Compound & Symmetry & Method & Spin-splitting strength α in the conduction band [eV Å] \\
\hline
cubic BaHfS$_{3}$ & - & r2SCAN+SOC & 0.00 \\
cubic K4 Nb3 O12 Pa1 & Im-3m & r2SCAN+SOC & 0.00 \\
cubic Cl15 Co1 Zr6 & Im-3m & r2SCAN+SOC & 0.00 \\
cubic O3 Ra1 Ti1 & Pm-3m & r2SCAN+SOC & 0.00 \\